DFT results

At the r2SCAN level, LiCuFeF4 (space group P4122) shows a highest spin moment of any atom of 3.710 Bohr magnetons.
According to HSE06@PBE, CdIn2GeO6 (space group R3) has a calculated energy gap of 2.58 eV.
At the PBE level, Ga3In2Sb5 (space group R3m) (-1% (0001) biaxial strain) shows a volume per atom of 32.1 Å3/atom.
According to PBE+D3(BJ), Ge4S7Se (space group P3m1) (+1% (0001) biaxial strain) has a lattice parameter along the a axis of 3.468 Å, a c lattice constant of 22.93 Å, a mass per unit volume of 4.128 g/cm³, a nearest-neighbor distance averaged over all atoms of 2.441 Å, a shortest S–X distance (X in the first shell) of 2.432 Å and a distance from sulfur to the furthest atom in its first coordination sphere of 2.436 Å.
According to LDA, HfN7Ti6 (space group I4/mmm) has a mean density of states in a window of roughly ±0.4 eV centred on EF of 0.397 states/eV per atom.
At the r2SCAN level, ThCr2Si2-type As2BaRu2 shows a mean density of states in a window of roughly ±0.2 eV centred on EF of 0.328 states/eV per atom.
At the PBE level, α′-Ag3In (under uniaxial strain of +3% in the [001] direction, other dimensions fixed) shows a minimum optical phonon frequency ω_min at the Γ point (imaginary modes negative) of 73.35 cm^-1.
At the MACE-MPA-0 (machine-learned potential) level, Heusler FeCo2Ge (space group Fm-3m) shows a volume per atom of 11.8 Å3/atom.
According to PBEsol, CaCd6Hf (space group P4/mmm) ([100] axis strained uniaxially by -0.8%) has a mean density of states in a window of roughly ±0.2 eV centred on EF of 0.578 states/eV per atom, an elastic strain energy of 0.561 meV atom⁻¹ and a stress along the uniaxial loading direction (positive for tension) of -0.821 GPa.
According to MACE-MPA-0 (machine-learned potential), Bi2FeNi (space group Cmmm) has a bulk modulus K of 79 GPa.
At the r2SCAN+D3(BJ) level, AlBGaN3 (space group P6_3mc) shows a directionally averaged hole effective mass (harmonic mean) of 0.518 mₑ.
According to r2SCAN+D3(BJ), In2Te5 (space group I4/m) (remark: doubtful: it includes the strain energy of another functional's geometry) has an E_f of -0.31 eV per atom. Experiment gives In2Te5 (phase not stated) a formation enthalpy of -175.3 kJ/mol (298.15 K).